Formula & Symmetry & Case & Method & Remark & Result \\
\hline
hydroxylated (0001) surface of α-Al$_{2}$O$_{3}$ with a bridging OH density of 15.3 nm⁻² & - & Al atom (in CH3Al; bonded to C, and to 3 O of the surface) of the adsorbed product of the step O-H* + O-AlMe2* → (O)2AlMe* + CH4 (earlier: AlMe3 monomer binds at O-H and loses Me as CH4), coverage 0.73 × 10¹⁴ cm⁻² & PBEsol ΔSCF on r2SCAN+rVV10 geometries & its lab check passed, but had no case like this; the product may have lower forms & Al 2p3/2 core-level shift with respect to the substrate line -0.01 eV \\
Al3Ta & I4/mmm & (001) surface, outer planes as cut: Al2/AlTa/Al2/AlTa at depths of 0.0/2.1/4.3/6.4 Å, axes: 3.8 × 3.8 × 8.6 Å & rev-vdW-DF2 & not checked against measurements & γ$_{surf}$ (at mid-range chemical potentials) 1.8 J m-2; γ$_{surf}$ (Al-poor limit) 2.0 J m-2; γ$_{surf}$ (Al-rich limit) 1.6 J m-2 \\
B in place of one Si atom 4.4 Å below the Si-terminated C54-TiSi2(111) surface & - & axes a < b < c & rev-vdW-DF2 & this method missed its lab check on pure metals; the clean surface is partly reconstructed & ΔE$_{sub}$ (B from BH$_{3}$(g) − 3/2 H$_{2}$(g), Si to Si(s)) 0.31 eV \\
bond scission of adsorbed BOH that gives OH* and B* on molybdenum (111) & - & - & optB88-vdW//rev-vdW-DF2 & the same calculation in rev-vdW-DF2 missed its lab check & activation energy from the adsorbed reactant 0.66 eV \\
reaction [Cu(NH$_{3}$)$_{4}$(H$_{2}$O)$_{2}$]²⁺ + NH$_{3}$ ⇌ [Cu(NH$_{3}$)$_{5}$]²⁺ + 2 H$_{2}$O in aqueous solution & - & - & LC-ωPBE-D3(BJ)/SMD//B3LYP-D4 with no outer waters & the same calculation in ωB97M-V/SMD missed its lab check; the method's mean absolute error on like measurements is 8.8 log units & log stability constant (log₁₀ K) at 25 °C 3.9 \\
H2S adsorbed on bare Ge(111), with adatoms and rest atoms (2×2) & - & coverage 0.60 per nm², reacted: split into SH (on Ge) and H (on Ge), 1 S-H bond opened & rev-vdW-DF2//r2SCAN+rVV10 & the same calculation in r2SCAN+rVV10 missed its lab check; other products may be lower & adsorption energy of the reacted state relative to the gas-phase molecule (negative if exothermic) -1.49 eV \\
B-niobia & - & tin atom occupying a niobium lattice site & DD-RSH-CAM & this method missed its lab check on levels & emission FWHM at 300 K for electron capture in charge state 0 0.79 eV \\
homogeneous gas reaction in which Co(CH$_{2}$CHCH$_{2}$)(CO)$_{3}$ and SiH$_{2}$Cl$_{2}$ swap ligands to yield CoCl(CO)$_{3}$ and SiH$_{2}$ClCH$_{2}$CHCH$_{2}$ & - & - & PW6B95-D3(BJ)//ωB97X-D3(BJ) & not checked against measurements & enthalpy of reaction at 298 K 11.6 kJ/mol \\
fluorinated monoclinic ZrO$_{2}$(-111) surface at a F coverage of 18.0 nm⁻² & - & reaction Zr* + 4 F* + 2 SiCl4(g) → Zr vacancy + ZrF2Cl2(g) + 2 SiFCl3(g) at a top Zr atom (originally bonded to already come out onto the surface, 6.4 Å from its site, and has 6 F), rebuilt surface structure, A$_{cell}$ = 1.33 nm² & rev-vdW-DF2//r2SCAN+rVV10 & r2SCAN+rVV10 missed its lab check on which materials etch; the surface has many rebuilt forms, and lower ones may exist; the surface is metastable, as it has a lower form & overall ΔE per removed atom 1.51 eV \\
gas-phase protolysis CoCp2 + CH3OH → Co(CH3O)Cp + CpH & - & - & transition-state theory with Eckart tunneling on PW6B95-D3(BJ)//ωB97X-D3(BJ) & the same calculation in ωB97M-V missed its lab check on rates; needs a change of spin, so may be far slower & log10 k at 100 °C (quartet path, high-pressure limit, k in cm³ molecule⁻¹ s⁻¹) -24.7; log10 k at 200 °C (quartet path, high-pressure limit, k in cm³ molecule⁻¹ s⁻¹) -22.2; log10 k at 300 °C (quartet path, high-pressure limit, k in cm³ molecule⁻¹ s⁻¹) -20.6; log10 k at 400 °C (quartet path, high-pressure limit, k in cm³ molecule⁻¹ s⁻¹) -19.4 \\
aqueous species Hf(C$_{4}$H$_{3}$O$_{6}$)(OH)$_{3}$(H$_{2}$O)²⁻ & - & distorted octahedral, singlet, ligand bound by 1 alcohol O and 1 carboxyl O, protonated at alcohol O; ligand, in any protonation state: L-tartrate & ωB97M-V/SMD//B3LYP-D4 with no outer waters & - & intrinsic atomic orbital (IAO) charge of the Hf atom 1.68 e; intrinsic atomic orbital charge on the L-tartrate ligand -2.18 e; mean IAO partial charge on the OH ligands -0.53 e; IAO charge on the water ligand 0.07 e; most positive IAO partial charge among the hydrogen atoms 0.420 e \\
the gas-phase reaction Hf(CH3)2Cp2 + SiH(NH2)3 → HfH(CH3)Cp2 + Si(CH3)(NH2)3 & - & second reactant: a molecular model of a hydride on nitride; surface modeled: silicon nitride & ωB97X-D3(BJ) & - & ΔS$_{r}$(T = 298 K, P = 1 bar) 11.4 J/(mol K); zero-point energy correction to the reaction enthalpy -1.7 kJ/mol \\
h-BN on monolayer WSe2 & - & N atom (bonded to 3 B at 1.44 Å; 1.8 Å into the h-BN from the interface) in a stack & HSE06 on HSE06+D3(BJ) geometries & one small model of the interface & ground-state N partial charge from intrinsic atomic orbitals -0.46 e \\
aqueous [TiF6]²⁻ & - & octahedral, singlet & ωB97M-V/SMD//B3LYP-D4 with no outer waters & - & intrinsic atomic orbital (IAO) charge of the Ti atom 1.66 e; mean IAO charge of the coordinated fluorine atoms -0.61 e \\
N on O's site in amorphous In-Ga-Zn oxide (In:Ga:Zn = 5:1:3) & - & at an O site originally bonded to Ga at 1.79 Å, Zn at 1.88 Å, In at 2.10 Å & r²SCAN & a learned potential made the glass; not checked against measurements, and a related check on crystals missed; one site in one model & (+/-) defect level above the top of the valence band 1.16 eV \\
Sn-doped, O-deficient polar orthorhombic Pca2_1 ZrO$_{2}$ with Sn on 3.12% of cation sites and uncompensated vacancies on 3.12% of O sites & - & stress-free, one Zr$_{31}$SnO$_{62}$ SQS, monodomain, 1 = long axis, 3 = polarization direction with fluorite as the nonpolar reference & r2SCAN+rVV10 & not checked against measurements & elastic stiffness C$_{11}$ 343 GPa; elastic stiffness C$_{22}$ 352 GPa; elastic stiffness C$_{33}$ 344 GPa; elastic stiffness C$_{23}$ 114 GPa; elastic stiffness C$_{13}$ 99 GPa; elastic stiffness C$_{12}$ 131 GPa \\
two-atom system of uncharged He and Ru in free space & - & vs. E$_{cm}$, classical scattering on the repulsive part of V(r), lowest state found & scalar-relativistic PBE0 & not checked against measurements & momentum-transfer cross section at 100 eV 1.52 Å²; momentum-transfer cross section at 300 eV 0.795 Å²; momentum-transfer cross section at 1000 eV 0.331 Å²; momentum-transfer cross section at 3000 eV 0.117 Å² \\
amorphous In-Ga-Zn oxide (In:Ga:Zn = 4:2:3) & - & O atom (bonded to 3 In and 1 Zn; 2.67 Å from the defect) at an O vacancy holding one H (charge -1; as H on metal; the missing O was bonded to 1 In, 1 Ga and 2 Zn; nearest metals In at 1.4 Å, In at 2.1 Å, In at 2.1 Å, Zn at 3.0 Å and Ga at 3.4 Å) & HSE06 on r2SCAN geometries & such values missed their lab check; a learned potential made the glass; metals trap two of the electrons, and in HSE06 such forms are almost never as stable as charge +1 & ¹⁷O C_Q 3.10 MHz \\
bare Ru(0001) & - & reaction Ru(EtCp)2 → C14H17Ru* + H* (by C-H scission; Ru(EtCp)2 = bis(ethylcyclopentadienyl)ruthenium) at a full inhibitor layer of 3-hexyne (bound by hexyne → C6H9* + ½ H2; 3.2 per nm²), 1.57 nm² cell, gas at 10 Pa & transition-state theory on rev-vdW-DF2//r2SCAN+rVV10 & not checked against measurements; an unconfirmed saddle; with estimated vibrations & Arrhenius activation energy of the surface reaction starting from the adsorbed state at 250 °C 1.76 eV; common logarithm of the forward reaction rate coefficient (per second, from the adsorbed state) at 250 °C -4.2; log10 of the reverse rate constant in s⁻¹ at 250 °C 9.3; log10 of the reactive uptake coefficient at 250 °C -17.1 \\
amorphous Si3N4 with 4.3 NH2 and 4.3 NH per nm² & - & inhibitor layer of iodoethane (bound by EtI + H* → C2H5* + HI), 1.16 nm² cell & ωB97M-V//r2SCAN+rVV10 & r2SCAN+rVV10 missed its lab check on layers' densities and losses; one patch of a glass that a learned potential made; the slab has a lower form; this layer may not form & reaction energy per additional molecule on increasing the coverage from 0 to 0.9 nm⁻² 0.08 eV; reaction energy per additional molecule on increasing the coverage from 0.9 to 1.7 nm⁻² 0.14 eV; reaction energy per additional molecule on increasing the coverage from 1.7 to 2.6 nm⁻² 0.15 eV; reaction energy per additional molecule on increasing the coverage from 2.6 to 3.4 nm⁻² 0.11 eV; reaction energy per additional molecule on increasing the coverage from 3.4 to 4.3 nm⁻² 0.11 eV \\
W(110) (clean surface) & - & bis(cyclopentadienyl)dimethylhafnium adsorbed on a full inhibitor layer of (dimethylamino)trimethylsilane (bound by SiMe3(NMe2) → SiC5H14N* + ½ H2; 2.0 per nm²), 1.48 nm² periodic slab model & transition-state theory on rev-vdW-DF2//r2SCAN+rVV10 & not checked against measurements; with estimated vibrations & log10[k$_{des}$,mol (s⁻¹)] at 150 °C 12.3 \\
pristine monoclinic HfO$_{2}$(-111) & - & N atom (bonded to 3 H, and to Hf of the surface; donating an H bond to O) of intact adsorbed NH3, coverage 0.76 × 10¹⁴ cm⁻² & r2SCAN on r2SCAN+rVV10 geometries & - & atoms-in-molecules (AIM) charge on N in the ground state -1.28 e; q$_{Bader}$(N) with the core hole (hole charge included) -1.31 e; adsorbate Bader electron gain in the core-hole state (overstates charge transfer) 0.17 \\
YAG (yttrium aluminium garnet) & Ia-3d & sulfur atom occupying an oxygen lattice site, using elemental reference phases for the atomic chemical potentials & r2SCAN with HSE06 band edges & not checked against measurements & midgap formation energy 5.32 eV; ground-state defect charge for E$_{F}$ − E$_{V}$ = E$_{g}$/2 0.00 e \\
am-InGaZnO$_{4}$ & - & Zn atom (bonded to 4 O at 1.89 to 1.95 Å), sample 1, generated by quenching, no defect introduced & HSE06 on r2SCAN geometries & such values missed their lab check; a learned potential made the glass & C_Q(⁶⁷Zn) -12.2 MHz \\